Relaxed structures from a DFT study of Ta substituting for Al at the coincidence interface of RuAl(110) with Ti-terminated TiN(111)

They can include metastable forms and reference structures, such as a clean host or a free molecule. Learned potentials proposed many of the starting structures, and made any amorphous part.

A periodic cell (Al77N63Ru78TaTi84), relaxed in r2SCAN with the first 68 atoms held:
303
Lattice="-2.9827 8.4365 0 -17.8964 -4.2182 0 0.049 0.2962 22.4024" pbc="T T T"
N -12.57 -0.913 18.349
N -15.535 -0.338 18.343
N -14.607 4.693 18.337
N -14.542 -3.151 18.364
N -17.485 -2.55 18.403
N -9.612 -1.518 18.416
N -18.515 0.248 18.357
N -7.617 0.705 18.439
N -10.617 1.309 18.4
N -13.598 1.882 18.378
N -16.556 2.457 18.387
N -19.497 3.048 18.406
N -8.658 3.514 18.415
N -11.647 4.104 18.364
N -3.623 5.074 18.389
N -6.622 5.694 18.447
N -4.571 7.875 18.431
N -4.587 0.071 18.464
N -2.596 2.283 18.455
N -5.631 2.909 18.454
N -9.627 6.313 18.472
Ti -12.896 -2.577 19.523
Ti -15.791 -1.997 19.533
Ti -11.995 2.434 19.497
Ti -0.883 2.808 19.515
Ti -14.958 3.036 19.514
Ti -12.997 5.222 19.54
Ti -4.922 6.165 19.546
Ti -7.98 -0.923 19.558
Ti -10.929 -0.317 19.562
Ti -13.887 0.222 19.587
Ti -2.849 0.608 19.623
Ti -16.855 0.752 19.596
Ti -5.904 1.201 19.615
Ti -8.972 1.828 19.593
Ti -3.946 3.429 19.582
Ti -17.883 3.623 19.553
Ti -7.011 4.033 19.61
Ti -10.038 4.619 19.611
Ti -1.94 5.539 19.564
Ti -7.95 6.827 19.589
Ti -2.895 8.449 19.572
Ru -15.34 4.634 21.64
Ru -18.453 4.808 21.649
Ru -12.335 0.42 21.672
Ru -9.36 0.365 21.673
Ru -15.378 0.53 21.69
Ru -18.414 0.641 21.697
Ru -0.652 0.641 21.748
Ru -12.19 4.625 21.726
Ru -3.452 4.836 21.716
Ru -6.486 0.363 21.788
Ru -9.165 4.659 21.817
Ru -6.302 4.822 21.774
Al -10.859 -1.746 21.929
Al -13.932 -1.593 21.899
Al -17.003 -1.483 21.92
Ru -3.638 0.549 21.852
Al -13.752 2.548 21.922
Al -10.732 2.527 21.921
Al -16.845 2.63 21.941
Al -7.798 2.546 21.99
Al -4.996 2.647 22.024
Al -2.088 2.718 21.974
Al -19.919 2.755 21.967
Al -10.791 6.669 22.092
Al -4.99 6.977 22.1
Al -7.888 6.814 22.215
Al -16.952 -3.951 1.531
Ru -15.447 -1.879 1.532
Ru -12.425 -1.936 1.526
Al -16.936 0.246 1.505
Al -13.909 0.187 1.49
Al -10.911 0.158 1.507
Ru -15.399 2.307 1.54
Al -16.918 4.435 1.488
Al -13.891 4.379 1.502
Al -2.028 4.482 1.542
Ru -9.436 -1.962 1.592
Ru -18.443 -1.841 1.586
Al -7.959 0.175 1.601
Al -2.043 0.268 1.623
Ru -12.386 2.271 1.554
Ru -9.416 2.279 1.597
Ru -6.463 2.311 1.643
Ru -18.425 2.362 1.56
Ru -3.51 2.354 1.631
Al -10.887 4.366 1.598
Al -4.966 4.451 1.622
Ru -3.502 6.599 1.628
Al -5.015 0.219 1.68
Al -7.904 4.405 1.666
Ru -9.443 6.493 1.726
Ru -6.458 6.565 1.731
Al -13.924 -1.905 3.643
Ru -18.418 0.223 3.644
Ru -15.424 0.207 3.603
Ru -12.421 0.193 3.612
Ru -18.403 4.437 3.632
Ru -15.415 4.416 3.618
Al -16.918 -1.891 3.677
Al -10.939 -1.915 3.681
Ru -9.449 0.197 3.67
Ru -6.481 0.2 3.745
Ru -0.502 0.233 3.689
Al -19.893 2.334 3.721
Al -16.917 2.32 3.659
Al -13.92 2.304 3.655
Al -10.927 2.307 3.704
Al -2.008 2.328 3.74
Ru -12.438 4.401 3.66
Ru -9.446 4.417 3.734
Ru -3.481 4.44 3.706
Al -10.984 6.522 3.744
Ru -3.489 0.219 3.753
Al -7.954 2.313 3.76
Al -4.98 2.324 3.778
Ru -6.452 4.434 3.753
Al -7.957 6.537 3.809
Al -4.936 6.55 3.774
Al -16.92 0.194 5.701
Al -13.932 0.207 5.671
Al -10.933 0.222 5.732
Al -16.906 4.419 5.733
Ru -18.387 -1.92 5.817
Ru -15.41 -1.916 5.758
Ru -12.43 -1.896 5.763
Ru -9.459 -1.884 5.833
Al -7.981 0.235 5.821
Al -1.969 0.206 5.827
Ru -18.396 2.299 5.803
Ru -15.431 2.312 5.759
Ru -12.452 2.329 5.773
Ru -9.465 2.347 5.847
Al -19.877 4.412 5.774
Al -13.933 4.433 5.751
Al -10.975 4.434 5.799
Al -7.97 4.431 5.845
Al -4.956 4.413 5.848
Al -1.99 4.409 5.794
Al -4.978 0.225 5.854
Ru -6.473 2.328 5.898
Ru -3.474 2.302 5.882
Ru -6.44 6.537 5.863
Ru -3.468 6.52 5.866
Ru -9.488 6.552 5.856
Al -13.89 -1.919 7.834
Ru -15.426 0.175 7.772
Ru -12.454 0.238 7.775
Al -13.984 2.336 7.848
Al -16.858 -1.962 7.89
Al -10.947 -1.871 7.908
Ru -0.464 0.148 7.929
Ru -18.368 0.155 7.877
Ru -9.475 0.267 7.912
Al -16.914 2.295 7.892
Al -11.026 2.352 7.907
Ru -18.376 4.387 7.88
Ru -15.422 4.43 7.867
Ru -12.468 4.464 7.914
Ru -3.434 0.21 7.99
Ru -6.496 0.272 7.988
Al -19.853 2.262 7.972
Al -4.945 2.303 8.027
Al -1.926 2.286 7.977
Al -8.022 2.369 8.008
Ru -9.525 4.45 7.966
Ru -6.474 4.407 7.978
Ru -3.46 4.386 7.957
Al -4.944 6.493 8.005
Al -10.989 6.591 7.998
Ta -7.974 6.556 7.965
Al -13.951 0.219 9.7
Al -16.84 0.061 9.821
Al -11.053 0.36 9.816
Al -19.75 4.32 9.942
Al -1.914 4.292 9.95
Al -16.837 4.39 9.892
Al -14.033 4.491 9.923
Al -1.838 0.086 10.013
Al -4.921 0.208 10.04
Al -8.008 0.354 9.996
Al -4.984 4.405 9.987
Al -11.122 4.508 10.011
Al -8.098 4.473 10.017
Ru -15.214 -1.952 10.063
Ru -12.368 -1.768 10.122
Ru -15.531 2.216 10.142
Ru -12.675 2.372 10.097
Ru -18.2 -2.034 10.169
Ru -9.491 -1.759 10.245
Ru -18.381 2.205 10.2
Ru -9.664 2.408 10.185
Ru -3.424 6.397 10.226
Ru -6.452 6.502 10.239
Ru -9.517 6.62 10.248
Ru -3.373 2.235 10.267
Ru -6.502 2.403 10.27
Ti -12.954 -2.582 12.3
Ti -16.006 -1.989 12.294
Ti -13.888 0.231 12.324
Ti -11.8 2.438 12.305
Ti -1.044 2.824 12.345
Ti -14.827 3.023 12.306
Ti -17.894 3.628 12.334
Ti -12.868 5.23 12.324
Ti -4.973 6.302 12.341
Ti -7.949 6.836 12.345
Ti -7.929 -1.06 12.368
Ti -10.873 -0.453 12.357
Ti -3.06 0.613 12.386
Ti -16.917 0.893 12.369
Ti -5.957 1.199 12.399
Ti -8.837 1.84 12.377
Ti -3.952 3.43 12.371
Ti -6.877 4.025 12.41
Ti -9.843 4.623 12.426
Ti -2 5.734 12.353
Ti -3.057 8.466 12.405
N -12.211 0.744 13.443
N -11.239 -2.083 13.476
N -14.269 -1.45 13.451
N -17.266 -0.818 13.486
N -9.242 0.14 13.501
N -1.368 1.17 13.517
N -15.216 1.362 13.469
N -18.214 1.982 13.528
N -13.18 3.541 13.499
N -2.338 4.007 13.511
N -16.208 4.147 13.46
N -5.278 4.598 13.535
N -19.241 4.774 13.463
N -8.238 5.175 13.543
N -11.222 5.748 13.52
N -6.284 -0.467 13.572
N -4.31 1.769 13.555
N -7.229 2.365 13.583
N -10.19 2.952 13.552
N -3.321 6.807 13.564
N -6.302 7.394 13.579
Ti -14.587 -3.134 14.644
Ti -17.563 -2.52 14.689
Ti -9.577 -1.544 14.704
Ti -12.573 -0.93 14.673
Ti -15.572 -0.32 14.668
Ti -18.567 0.301 14.703
Ti -7.613 0.678 14.747
Ti -10.568 1.276 14.691
Ti -13.542 1.863 14.656
Ti -2.642 2.297 14.724
Ti -16.533 2.493 14.678
Ti -19.525 3.115 14.709
Ti -11.566 4.094 14.726
Ti -14.568 4.701 14.673
Ti -3.636 5.133 14.723
Ti -6.615 5.71 14.733
Ti -9.577 6.296 14.738
Ti -4.641 0.085 14.776
Ti -5.606 2.895 14.764
Ti -8.571 3.5 14.769
Ti -4.632 7.933 14.753
N -12.906 -2.605 15.908
N -15.883 -2.003 15.923
N -10.922 -0.39 15.935
N -13.902 0.207 15.91
N -16.88 0.807 15.928
N -11.913 2.414 15.935
N -14.894 3.014 15.916
N -17.873 3.626 15.932
N -12.91 5.235 15.937
N -7.934 -0.989 15.982
N -2.971 0.624 15.996
N -5.948 1.225 16.01
N -8.929 1.821 15.98
N -0.976 2.823 15.957
N -3.963 3.43 15.985
N -6.943 4.042 16.003
N -9.926 4.642 15.983
N -1.969 5.638 15.96
N -4.956 6.249 15.992
N -7.935 6.85 16.009
N -2.963 8.452 15.962
Ti -14.213 -1.465 17.145
Ti -13.266 3.558 17.149
Ti -11.241 -2.057 17.172
Ti -17.205 -0.875 17.169
Ti -6.282 -0.449 17.243
Ti -9.281 0.164 17.215
Ti -12.26 0.759 17.183
Ti -1.29 1.141 17.229
Ti -15.222 1.345 17.19
Ti -18.197 1.922 17.199
Ti -7.271 2.356 17.243
Ti -10.273 2.963 17.192
Ti -2.312 3.941 17.21
Ti -16.231 4.163 17.156
Ti -5.303 4.565 17.24
Ti -19.193 4.759 17.194
Ti -11.269 5.781 17.225
Ti -3.269 6.755 17.216
Ti -6.265 7.378 17.25
Ti -4.267 1.754 17.273
Ti -8.296 5.193 17.26

A periodic cell (Al77N63Ru78TaTi84), relaxed in r2SCAN with the first 68 atoms held:
303
Lattice="-2.9827 8.4365 0 -17.8964 -4.2182 0 0.049 0.2962 22.4024" pbc="T T T"
N -12.57 -0.913 18.349
N -15.535 -0.338 18.343
N -14.607 4.693 18.337
N -14.542 -3.151 18.364
N -17.485 -2.55 18.403
N -9.612 -1.518 18.416
N -18.515 0.248 18.357
N -7.617 0.705 18.439
N -10.617 1.309 18.4
N -13.598 1.882 18.378
N -16.556 2.457 18.387
N -19.497 3.048 18.406
N -8.658 3.514 18.415
N -11.647 4.104 18.364
N -3.623 5.074 18.389
N -6.622 5.694 18.447
N -4.571 7.875 18.431
N -4.587 0.071 18.464
N -2.596 2.283 18.455
N -5.631 2.909 18.454
N -9.627 6.313 18.472
Ti -12.896 -2.577 19.523
Ti -15.791 -1.997 19.533
Ti -11.995 2.434 19.497
Ti -0.883 2.808 19.515
Ti -14.958 3.036 19.514
Ti -12.997 5.222 19.54
Ti -4.922 6.165 19.546
Ti -7.98 -0.923 19.558
Ti -10.929 -0.317 19.562
Ti -13.887 0.222 19.587
Ti -2.849 0.608 19.623
Ti -16.855 0.752 19.596
Ti -5.904 1.201 19.615
Ti -8.972 1.828 19.593
Ti -3.946 3.429 19.582
Ti -17.883 3.623 19.553
Ti -7.011 4.033 19.61
Ti -10.038 4.619 19.611
Ti -1.94 5.539 19.564
Ti -7.95 6.827 19.589
Ti -2.895 8.449 19.572
Ru -15.34 4.634 21.64
Ru -18.453 4.808 21.649
Ru -12.335 0.42 21.672
Ru -9.36 0.365 21.673
Ru -15.378 0.53 21.69
Ru -18.414 0.641 21.697
Ru -0.652 0.641 21.748
Ru -12.19 4.625 21.726
Ru -3.452 4.836 21.716
Ru -6.486 0.363 21.788
Ru -9.165 4.659 21.817
Ru -6.302 4.822 21.774
Al -10.859 -1.746 21.929
Al -13.932 -1.593 21.899
Al -17.003 -1.483 21.92
Ru -3.638 0.549 21.852
Al -13.752 2.548 21.922
Al -10.732 2.527 21.921
Al -16.845 2.63 21.941
Al -7.798 2.546 21.99
Al -4.996 2.647 22.024
Al -2.088 2.718 21.974
Al -19.919 2.755 21.967
Al -10.791 6.669 22.092
Al -4.99 6.977 22.1
Al -7.888 6.814 22.215
Al -16.951 -3.953 1.533
Ru -15.446 -1.879 1.533
Ru -12.424 -1.936 1.525
Al -16.934 0.247 1.504
Al -13.909 0.187 1.491
Al -10.909 0.155 1.506
Ru -15.398 2.309 1.54
Al -16.918 4.435 1.488
Al -13.888 4.38 1.503
Al -2.03 4.483 1.543
Ru -9.43 -1.963 1.6
Ru -18.438 -1.841 1.577
Al -7.959 0.175 1.6
Al -2.043 0.268 1.623
Ru -12.385 2.271 1.555
Ru -9.42 2.279 1.59
Ru -6.464 2.312 1.638
Ru -18.425 2.363 1.559
Ru -3.509 2.355 1.625
Al -10.888 4.367 1.598
Al -4.966 4.453 1.624
Ru -3.507 6.6 1.636
Al -5.016 0.218 1.679
Al -7.903 4.406 1.663
Ru -9.441 6.494 1.733
Ru -6.46 6.566 1.738
Al -13.924 -1.904 3.643
Ru -18.413 0.228 3.642
Ru -15.422 0.209 3.605
Ru -12.42 0.194 3.612
Ru -18.402 4.439 3.632
Ru -15.413 4.418 3.617
Al -16.919 -1.891 3.676
Al -10.938 -1.916 3.68
Ru -9.448 0.19 3.669
Ru -6.479 0.208 3.746
Ru -0.505 0.229 3.691
Al -19.892 2.335 3.722
Al -16.915 2.324 3.658
Al -13.917 2.307 3.656
Al -10.925 2.306 3.703
Al -7.978 2.311 3.728
Al -1.985 2.333 3.708
Ru -12.43 4.404 3.665
Ru -9.444 4.416 3.73
Ru -3.484 4.441 3.711
Ru -3.489 0.228 3.753
Al -4.978 2.326 3.755
Ru -6.458 4.428 3.753
Al -10.955 6.525 3.778
Al -7.956 6.538 3.835
Al -4.963 6.551 3.807
Al -16.921 0.195 5.704
Al -13.928 0.209 5.673
Al -10.93 0.225 5.731
Al -16.904 4.422 5.732
Al -13.933 4.432 5.748
Ru -18.394 -1.921 5.817
Ru -15.407 -1.913 5.757
Ru -12.426 -1.893 5.763
Ru -9.466 -1.887 5.833
Al -7.979 0.218 5.82
Al -1.97 0.19 5.832
Ru -18.392 2.304 5.801
Ru -15.429 2.314 5.758
Ru -12.446 2.333 5.775
Ru -9.453 2.343 5.842
Ru -3.458 2.307 5.843
Al -19.875 4.415 5.775
Al -10.96 4.442 5.808
Al -4.966 4.43 5.847
Al -1.979 4.417 5.786
Al -4.979 0.207 5.858
Ru -6.494 2.33 5.856
Al -7.979 4.451 5.853
Ru -6.462 6.538 5.91
Ru -3.461 6.517 5.869
Ru -9.47 6.558 5.898
Al -13.883 -1.905 7.834
Ru -15.423 0.18 7.772
Ru -12.444 0.252 7.774
Al -13.984 2.338 7.848
Al -16.854 -1.956 7.89
Al -10.945 -1.865 7.908
Ru -18.376 0.148 7.877
Ru -0.457 0.153 7.933
Ru -9.471 0.273 7.907
Al -16.915 2.295 7.89
Al -11.002 2.38 7.91
Ru -18.366 4.4 7.882
Ru -15.421 4.435 7.866
Ru -12.476 4.459 7.913
Ru -6.504 0.221 7.996
Ru -3.443 0.165 7.989
Al -19.831 2.288 7.968
Ta -4.97 2.314 7.978
Al -1.938 2.259 7.977
Al -8.006 2.374 8.003
Ru -3.437 4.41 7.968
Ru -9.501 4.475 7.962
Ru -6.499 4.468 7.983
Al -4.929 6.498 8.009
Al -11.001 6.565 7.999
Al -7.998 6.567 8.023
Al -13.945 0.227 9.698
Al -16.84 0.065 9.816
Al -11.043 0.372 9.816
Al -19.743 4.33 9.944
Al -16.833 4.398 9.893
Al -14.036 4.494 9.925
Al -1.837 0.088 10.014
Al -4.918 0.197 10.04
Al -8.019 0.353 9.997
Al -1.894 4.293 9.965
Al -4.999 4.424 10.002
Al -11.108 4.512 9.995
Al -8.099 4.502 10.009
Ru -15.209 -1.942 10.064
Ru -12.364 -1.757 10.125
Ru -15.531 2.22 10.141
Ru -12.671 2.379 10.097
Ru -18.198 -2.031 10.172
Ru -9.495 -1.763 10.239
Ru -18.376 2.216 10.199
Ru -9.65 2.416 10.19
Ru -3.413 6.4 10.219
Ru -6.459 6.518 10.222
Ru -9.51 6.629 10.243
Ru -3.357 2.239 10.272
Ru -6.528 2.412 10.281
Ti -12.952 -2.582 12.3
Ti -16.006 -1.989 12.293
Ti -13.889 0.23 12.324
Ti -11.8 2.438 12.305
Ti -14.827 3.023 12.305
Ti -17.893 3.628 12.333
Ti -12.868 5.229 12.322
Ti -4.983 6.304 12.323
Ti -7.95 6.834 12.331
Ti -7.925 -1.064 12.356
Ti -10.875 -0.454 12.356
Ti -3.062 0.614 12.392
Ti -16.918 0.891 12.367
Ti -5.955 1.197 12.405
Ti -8.843 1.835 12.383
Ti -1.042 2.823 12.352
Ti -3.95 3.435 12.38
Ti -6.879 4.025 12.414
Ti -9.845 4.623 12.421
Ti -2 5.736 12.355
Ti -3.057 8.465 12.405
N -12.211 0.743 13.441
N -11.238 -2.084 13.475
N -14.268 -1.45 13.451
N -17.265 -0.819 13.487
N -9.243 0.137 13.501
N -1.369 1.168 13.519
N -15.216 1.362 13.467
N -18.214 1.982 13.527
N -13.18 3.541 13.498
N -2.338 4.009 13.515
N -16.207 4.148 13.46
N -5.28 4.6 13.534
N -19.241 4.774 13.463
N -8.241 5.175 13.542
N -11.221 5.747 13.516
N -6.286 -0.469 13.568
N -4.311 1.77 13.558
N -7.23 2.365 13.58
N -10.191 2.953 13.552
N -3.322 6.808 13.562
N -6.303 7.393 13.576
Ti -14.587 -3.134 14.643
Ti -17.564 -2.521 14.69
Ti -9.575 -1.544 14.7
Ti -12.574 -0.93 14.673
Ti -15.573 -0.321 14.668
Ti -18.569 0.302 14.703
Ti -7.614 0.678 14.746
Ti -10.571 1.276 14.691
Ti -13.542 1.863 14.656
Ti -2.644 2.297 14.726
Ti -16.534 2.492 14.677
Ti -19.524 3.115 14.709
Ti -11.566 4.094 14.725
Ti -14.567 4.701 14.673
Ti -3.64 5.135 14.721
Ti -6.615 5.711 14.729
Ti -9.578 6.297 14.735
Ti -4.642 0.086 14.775
Ti -5.607 2.894 14.765
Ti -8.572 3.498 14.768
Ti -4.631 7.932 14.751
N -12.906 -2.605 15.907
N -15.883 -2.003 15.923
N -10.922 -0.391 15.935
N -13.903 0.207 15.909
N -16.88 0.807 15.928
N -11.913 2.414 15.934
N -14.894 3.014 15.915
N -17.873 3.626 15.932
N -12.91 5.236 15.936
N -7.935 -0.99 15.981
N -2.971 0.623 15.996
N -5.95 1.224 16.01
N -8.929 1.821 15.98
N -0.976 2.823 15.957
N -3.963 3.431 15.987
N -6.944 4.043 16.002
N -9.926 4.642 15.982
N -1.969 5.638 15.96
N -4.957 6.249 15.991
N -7.935 6.849 16.008
N -2.963 8.452 15.962
Ti -14.213 -1.465 17.145
Ti -13.266 3.557 17.149
Ti -11.241 -2.057 17.171
Ti -17.205 -0.875 17.169
Ti -6.282 -0.45 17.243
Ti -9.281 0.164 17.215
Ti -12.261 0.759 17.183
Ti -1.291 1.141 17.23
Ti -15.221 1.345 17.19
Ti -18.196 1.922 17.199
Ti -7.271 2.356 17.243
Ti -10.273 2.962 17.191
Ti -2.312 3.942 17.21
Ti -16.231 4.162 17.155
Ti -5.304 4.565 17.24
Ti -19.193 4.759 17.195
Ti -11.269 5.781 17.225
Ti -3.269 6.755 17.215
Ti -6.265 7.378 17.249
Ti -4.267 1.754 17.274
Ti -8.296 5.193 17.26

A periodic cell (Al77N63Ru78TaTi84), relaxed in r2SCAN with the first 68 atoms held:
303
Lattice="-2.9827 8.4365 0 -17.8964 -4.2182 0 0.049 0.2962 22.4024" pbc="T T T"
N -12.57 -0.913 18.349
N -15.535 -0.338 18.343
N -14.607 4.693 18.337
N -14.542 -3.151 18.364
N -17.485 -2.55 18.403
N -9.612 -1.518 18.416
N -18.515 0.248 18.357
N -7.617 0.705 18.439
N -10.617 1.309 18.4
N -13.598 1.882 18.378
N -16.556 2.457 18.387
N -19.497 3.048 18.406
N -8.658 3.514 18.415
N -11.647 4.104 18.364
N -3.623 5.074 18.389
N -6.622 5.694 18.447
N -4.571 7.875 18.431
N -4.587 0.071 18.464
N -2.596 2.283 18.455
N -5.631 2.909 18.454
N -9.627 6.313 18.472
Ti -12.896 -2.577 19.523
Ti -15.791 -1.997 19.533
Ti -11.995 2.434 19.497
Ti -0.883 2.808 19.515
Ti -14.958 3.036 19.514
Ti -12.997 5.222 19.54
Ti -4.922 6.165 19.546
Ti -7.98 -0.923 19.558
Ti -10.929 -0.317 19.562
Ti -13.887 0.222 19.587
Ti -2.849 0.608 19.623
Ti -16.855 0.752 19.596
Ti -5.904 1.201 19.615
Ti -8.972 1.828 19.593
Ti -3.946 3.429 19.582
Ti -17.883 3.623 19.553
Ti -7.011 4.033 19.61
Ti -10.038 4.619 19.611
Ti -1.94 5.539 19.564
Ti -7.95 6.827 19.589
Ti -2.895 8.449 19.572
Ru -15.34 4.634 21.64
Ru -18.453 4.808 21.649
Ru -12.335 0.42 21.672
Ru -9.36 0.365 21.673
Ru -15.378 0.53 21.69
Ru -18.414 0.641 21.697
Ru -0.652 0.641 21.748
Ru -12.19 4.625 21.726
Ru -3.452 4.836 21.716
Ru -6.486 0.363 21.788
Ru -9.165 4.659 21.817
Ru -6.302 4.822 21.774
Al -10.859 -1.746 21.929
Al -13.932 -1.593 21.899
Al -17.003 -1.483 21.92
Ru -3.638 0.549 21.852
Al -13.752 2.548 21.922
Al -10.732 2.527 21.921
Al -16.845 2.63 21.941
Al -7.798 2.546 21.99
Al -4.996 2.647 22.024
Al -2.088 2.718 21.974
Al -19.919 2.755 21.967
Al -10.791 6.669 22.092
Al -4.99 6.977 22.1
Al -7.888 6.814 22.215
Al -16.951 -3.952 1.533
Ru -15.445 -1.879 1.532
Ru -12.423 -1.935 1.525
Al -16.931 0.245 1.505
Al -13.909 0.188 1.49
Al -10.907 0.156 1.507
Ru -15.397 2.309 1.54
Al -16.915 4.436 1.486
Al -13.888 4.38 1.503
Al -2.028 4.483 1.543
Ru -9.43 -1.963 1.601
Ru -18.442 -1.842 1.585
Al -7.959 0.176 1.599
Al -2.044 0.268 1.627
Ru -12.385 2.271 1.554
Ru -9.415 2.278 1.598
Ru -6.464 2.313 1.643
Ru -18.418 2.362 1.55
Ru -3.509 2.355 1.631
Al -10.886 4.364 1.596
Al -4.968 4.452 1.625
Ru -3.506 6.599 1.629
Al -5.017 0.22 1.677
Al -7.904 4.406 1.662
Ru -9.448 6.494 1.724
Ru -6.462 6.567 1.732
Al -13.92 -1.902 3.642
Ru -18.412 0.22 3.642
Ru -15.42 0.209 3.605
Ru -12.418 0.195 3.611
Ru -18.395 4.442 3.629
Ru -15.411 4.419 3.618
Al -16.917 -1.892 3.677
Al -10.935 -1.914 3.681
Ru -9.442 0.194 3.672
Ru -6.481 0.208 3.743
Ru -0.504 0.227 3.695
Al -19.866 2.337 3.688
Al -16.914 2.321 3.658
Al -13.916 2.307 3.656
Al -10.926 2.305 3.703
Al -2.008 2.33 3.741
Ru -12.43 4.405 3.664
Ru -9.447 4.41 3.729
Ru -3.481 4.447 3.708
Ru -3.496 0.22 3.754
Al -7.953 2.316 3.761
Al -4.978 2.326 3.778
Ru -6.458 4.436 3.752
Al -10.954 6.524 3.778
Al -7.985 6.537 3.801
Al -4.961 6.55 3.782
Al -16.917 0.195 5.706
Al -13.925 0.21 5.671
Al -10.931 0.223 5.728
Al -16.904 4.42 5.734
Al -13.931 4.434 5.749
Ru -18.383 -1.927 5.821
Ru -15.401 -1.911 5.755
Ru -12.425 -1.894 5.763
Ru -9.461 -1.883 5.835
Al -7.966 0.226 5.829
Al -1.978 0.207 5.829
Ru -18.397 2.3 5.801
Ru -15.425 2.315 5.758
Ru -12.443 2.334 5.777
Ru -9.461 2.339 5.843
Al -19.86 4.421 5.767
Al -10.958 4.444 5.807
Al -7.982 4.434 5.847
Al -4.966 4.412 5.838
Al -1.974 4.398 5.786
Ru -3.441 6.52 5.827
Al -4.992 0.226 5.864
Ru -6.478 2.336 5.894
Ru -3.479 2.307 5.886
Ru -6.485 6.539 5.861
Ru -9.462 6.554 5.895
Al -13.883 -1.906 7.834
Ru -15.414 0.191 7.773
Ru -12.443 0.254 7.774
Al -13.977 2.348 7.848
Al -16.831 -1.932 7.888
Al -10.947 -1.869 7.908
Ru -18.373 0.15 7.882
Ru -0.433 0.176 7.94
Ru -9.48 0.263 7.908
Al -16.913 2.297 7.891
Al -10.999 2.382 7.911
Ru -18.375 4.393 7.883
Ru -15.421 4.437 7.867
Ru -12.467 4.47 7.911
Ta -4.954 6.507 7.946
Ru -6.479 0.246 7.99
Ru -3.47 0.22 7.988
Al -19.84 2.261 7.967
Al -8.02 2.343 8.005
Al -4.99 2.32 8.028
Al -1.924 2.259 7.983
Ru -6.508 4.418 7.98
Ru -3.443 4.359 7.957
Ru -9.495 4.476 7.958
Al -10.977 6.59 8.004
Al -7.984 6.567 8.02
Al -13.94 0.232 9.699
Al -16.835 0.072 9.818
Al -11.047 0.373 9.819
Al -16.835 4.396 9.892
Al -14.032 4.498 9.923
Al -1.841 0.111 10.023
Al -4.934 0.21 10.031
Al -7.999 0.351 9.985
Al -19.728 4.33 9.961
Al -1.904 4.289 9.963
Al -4.997 4.408 9.995
Al -11.103 4.517 9.993
Al -8.098 4.498 10.008
Ru -15.205 -1.939 10.065
Ru -12.365 -1.758 10.124
Ru -15.528 2.225 10.141
Ru -12.667 2.385 10.096
Ru -18.187 -2.029 10.169
Ru -9.492 -1.757 10.242
Ru -18.382 2.207 10.204
Ru -9.651 2.414 10.187
Ru -3.412 6.403 10.223
Ru -6.471 6.525 10.237
Ru -3.383 2.244 10.265
Ru -6.511 2.413 10.274
Ru -9.5 6.626 10.251
Ti -12.951 -2.582 12.3
Ti -16.007 -1.989 12.294
Ti -13.889 0.229 12.325
Ti -11.799 2.437 12.305
Ti -1.046 2.822 12.348
Ti -14.826 3.022 12.306
Ti -17.893 3.628 12.336
Ti -12.866 5.228 12.322
Ti -4.983 6.303 12.336
Ti -7.959 6.836 12.349
Ti -7.927 -1.064 12.356
Ti -10.874 -0.456 12.357
Ti -3.069 0.613 12.39
Ti -16.918 0.89 12.369
Ti -5.959 1.2 12.402
Ti -8.838 1.835 12.376
Ti -3.952 3.435 12.369
Ti -6.88 4.025 12.407
Ti -9.845 4.623 12.421
Ti -1.993 5.732 12.367
Ti -3.056 8.467 12.411
N -12.211 0.742 13.442
N -11.238 -2.085 13.475
N -14.268 -1.451 13.452
N -17.266 -0.819 13.487
N -9.243 0.138 13.499
N -1.371 1.169 13.517
N -15.215 1.361 13.468
N -18.213 1.982 13.53
N -13.179 3.54 13.498
N -2.339 4.007 13.514
N -16.206 4.147 13.461
N -5.281 4.598 13.534
N -19.24 4.774 13.465
N -8.242 5.173 13.545
N -11.222 5.747 13.517
N -6.286 -0.467 13.571
N -4.313 1.771 13.558
N -7.231 2.365 13.582
N -10.19 2.952 13.55
N -3.322 6.807 13.563
N -6.303 7.392 13.581
Ti -14.587 -3.134 14.644
Ti -17.563 -2.52 14.69
Ti -9.576 -1.545 14.701
Ti -12.573 -0.93 14.674
Ti -15.572 -0.321 14.669
Ti -18.566 0.3 14.706
Ti -7.614 0.676 14.745
Ti -10.569 1.275 14.691
Ti -13.541 1.863 14.656
Ti -2.643 2.297 14.725
Ti -16.534 2.491 14.678
Ti -19.526 3.115 14.711
Ti -11.567 4.093 14.725
Ti -14.567 4.7 14.673
Ti -3.64 5.134 14.724
Ti -6.617 5.71 14.733
Ti -9.581 6.297 14.737
Ti -4.642 0.085 14.776
Ti -5.606 2.894 14.763
Ti -8.573 3.499 14.768
Ti -4.632 7.932 14.753
N -12.905 -2.605 15.908
N -15.883 -2.003 15.924
N -10.922 -0.391 15.935
N -13.902 0.207 15.91
N -16.879 0.807 15.929
N -11.912 2.414 15.934
N -14.894 3.013 15.915
N -17.872 3.626 15.933
N -12.91 5.235 15.936
N -7.935 -0.99 15.982
N -2.972 0.624 15.996
N -5.95 1.225 16.01
N -8.929 1.821 15.979
N -0.977 2.822 15.957
N -3.964 3.431 15.986
N -6.944 4.042 16.003
N -9.927 4.641 15.983
N -1.969 5.637 15.961
N -4.957 6.249 15.992
N -7.936 6.849 16.009
N -2.964 8.452 15.963
Ti -14.213 -1.465 17.145
Ti -13.266 3.557 17.149
Ti -11.241 -2.057 17.172
Ti -17.205 -0.875 17.169
Ti -6.282 -0.45 17.243
Ti -9.281 0.164 17.215
Ti -12.26 0.759 17.183
Ti -1.291 1.141 17.23
Ti -15.222 1.345 17.19
Ti -18.197 1.922 17.199
Ti -7.271 2.356 17.242
Ti -10.273 2.962 17.191
Ti -2.313 3.941 17.21
Ti -16.23 4.163 17.156
Ti -5.304 4.565 17.24
Ti -19.193 4.759 17.194
Ti -11.269 5.78 17.225
Ti -3.269 6.755 17.216
Ti -6.265 7.378 17.249
Ti -4.268 1.755 17.273
Ti -8.297 5.193 17.261
